DFT results

compound, space group, case, method, remark, result
Mo3Te8W, "Imm2, #44", "-2.4% uniaxial strain along [100], other dimensions held", r²SCAN+rVV10, -, direction-averaged hole mass mh (harmonic mean) 0.644 m_e; σ_uniaxial (tensile > 0) -3.466 GPa
CsMg3ZnPAs2, Pmm2, -1.5% biaxial strain in the (010) plane, DFT-LDA, -, direction-averaged hole mass mh (harmonic mean) 0.368 m_e
Lu2SSe2, "Immm, #71", "+2% uniaxial strain along [001], other dimensions held", AM05, -, direction-averaged hole mass mh (harmonic mean) 0.335 m_e
As2S2Se, "R-3m, #166", -0.75% biaxial strain in the (0001) plane, DFT-LDA, -, direction-averaged hole mass mh (harmonic mean) 0.526 m_e
C6H8Al2O4, "P-1, #2", +2% uniaxial strain along [001], rVV10, doubtful, direction-averaged hole mass mh (harmonic mean) 1.252 m_e
Fr2AsOF5, I4mm, -0.8% uniaxial strain along [110], DFT (PBEsol), doubtful, direction-averaged hole mass mh (harmonic mean) 2.453 m_e
Cd2Pb5Se2Te5, "R3m, #160", -, r2SCAN meta-GGA, -, direction-averaged hole mass mh (harmonic mean) 0.379 m_e
WOBr4, I4, -2.25% biaxial strain in the (001) plane, r²SCAN+rVV10, -, direction-averaged hole mass mh (harmonic mean) 0.762 m_e; elastic strain energy 3.217 meV atom⁻¹; average in-plane stress (tensile positive) -0.862 GPa
Cd3MgS2SeTe, "Pm, #6", on the lattice of MgZn3S2TeSe, r2SCAN meta-GGA, -, direction-averaged hole mass mh (harmonic mean) 0.415 m_e
As5B6Sb, "Cm, #8", -1% biaxial strain in the (001) plane, SCAN+rVV10, -, direction-averaged hole mass mh (harmonic mean) 0.233 m_e
H6N4NiO4, "C2/m, #12", -, GAM, doubtful, direction-averaged hole mass mh (harmonic mean) 6.766 m_e
Au3Bi2KRb2, "R-3m, #166", -, SOGGA, -, direction-averaged hole mass mh (harmonic mean) 0.404 m_e
Ag3ClI2, "Imm2, #44", -, DFT-LDA, -, direction-averaged hole mass mh (harmonic mean) 0.423 m_e
HKNaP, "P3m1, #156", +3% uniaxial strain along [11-20], DFT (PBEsol), -, direction-averaged hole mass mh (harmonic mean) 1.127 m_e; elastic strain energy 2.053 meV atom⁻¹; σ_uniaxial (tensile > 0) 1.142 GPa
K4Ag3AuZr2S8, C2, -0.8% uniaxial strain along [001], DFT (PBEsol), doubtful, direction-averaged hole mass mh (harmonic mean) 0.780 m_e
Al2As3Ga4P3, "Pm, #6", "+3.6% uniaxial strain along [100], other dimensions held", DFT (PBEsol), -, direction-averaged hole mass mh (harmonic mean) 0.153 m_e; elastic strain energy 11.88 meV atom⁻¹; σ_uniaxial (tensile > 0) 4.918 GPa
C6H4BBrO2, "C2/c, #15", -0.75% biaxial strain in the (001) plane, r²SCAN+D3(BJ), doubtful, direction-averaged hole mass mh (harmonic mean) 2.796 m_e
K2PuCl6, P-3m1, -, HLE17, doubtful, direction-averaged hole mass mh (harmonic mean) 2.952 m_e
La2O6W, "C2/m, #12", -, mTASK, doubtful, direction-averaged hole mass mh (harmonic mean) 2.605 m_e
Ba4Br10Pb, "I4/m, #87", -, AM05, doubtful, direction-averaged hole mass mh (harmonic mean) 0.948 m_e
BaAg2O2, I41/amd, -, WC, -, direction-averaged hole mass mh (harmonic mean) 0.574 m_e
potassium bifluoride, "P63/mmc, #194", -, r2SCAN meta-GGA, doubtful, direction-averaged hole mass mh (harmonic mean) 5.646 m_e
C15H26O3S, P1, at 1.5 GPa, DFT-LDA, doubtful, direction-averaged hole mass mh (harmonic mean) 5.150 m_e
cesium uranate, "Cmmm, #65", -, r²SCAN+D4, -, direction-averaged hole mass mh (harmonic mean) 2.464 m_e